Q: What does WC give for the (001) surface of VOF (P41212) (9.1 Å film) (remark: doubtful: it includes the strain energy of another functional's geometry)?
A: The γ_surf is 1.3 J/m2.

Q: What does r²SCAN give for Cs substituting for Fr (next to 3 Cl and 3 H) in Fr3HCl2 (P-3m1) (1 in 12)?
A: The ΔE_sub is -0.1 eV.

Q: What does HSE06 give for a neutral barium vacancy in Ba6Ga5O (#167) (vs. pure elements, 24 atoms/cell) (remark: doubtful: it includes the strain energy of another functional's geometry)?
A: The defect formation energy is 1.1 eV.

Q: What does HSE12 give for a neutral rhodium antisite on the zinc site in Rh4CuZnGa2 (#123) (calculated in a cell of 32 atoms)?
A: The DOS within ~0.4 eV of EF is 0.330 states/eV per atom.

Q: What does SevenNet-l3i5 (machine-learned potential) give for V2PtNi8 (#12)?
A: The volume is 11 Å^3/atom.

Q: What does LDA give for a tin-on-aluminum substitution in MgAlB4 (#191) (1/4 substitution) (remark: doubtful: it includes the strain energy of another functional's geometry)?
A: The ΔE_sub is 3.5 eV.

Task: estimate the r2SCAN+rVV10 result for a nickel-on-gold substitution (6-fold site) in Au7ZnIn2Sb2 (#69) (1/14 substitution).
Answer: ΔE_sub 0.2 eV

Task: estimate the GGA-PBEsol result for Zr12C6As2PSe3 (P-62m).
Answer: DOS within ~0.4 eV of EF 0.393 states/eV per atom and ΔE_mix vs. P-6m2 Zr4C2PSe and P-6m2 Zr4C2AsSe 2.956 meV/atom

Q: What does optPBE-vdW give for BaPt4Si4(100) surface (#87) (16.9 Å thick) (remark: doubtful)?
A: The DOS within ~0.2 eV of EF is 0.319 states/eV per atom.

Task: estimate the r2SCAN+SOC result for wurtzite manganese selenide(10-10) surface (3.6 Å thick) (remark: not the ground state).
Answer: largest local magnetic moment (spin contribution) 4.497 Bohr magnetons and maximum magnitude of the site-projected orbital moment 0.008 Bohr magnetons

Q: What does HSE06 give for a tin-on-chromium substitution (site 1 of 2) in CaCr2HfO6 (#146) (1/8 substitution) (remark: doubtful: it includes the strain energy of another functional's geometry)?
A: The ΔE_sub is 4.1 eV.

Q: What does r2SCAN+SOC give for Hf2Zr2NbN5 (#107) (remark: doubtful: it includes the strain energy of another functional's geometry)?
A: The formation energy per atom is -1.8 eV/atom.

Q: What does r²SCAN give for the (100) surface of Nb2Ni (I4/mcm) (6.2 Å film)?
A: The DOS within ~0.2 eV of EF is 1.344 states/eV per atom.

Q: What does MS1 give for a neutral cadmium antisite on the tellurium site in Cd3S2Te (#186) (vs. pure elements, 48 atoms/cell) (remark: doubtful: it includes the strain energy of another functional's geometry)?
A: The defect formation energy is 2.8 eV.

Task: estimate the EV93 result for SnMoS2Se2 (#1).
Answer: DOS within ~0.4 eV of EF 0.363 states/eV per atom

Q: What does r²SCAN give for ordered HgSn0.5Si0.5As2(100) surface (#82) (6.0 Å thick)?
A: The γ_surf is 0.5 J/m2.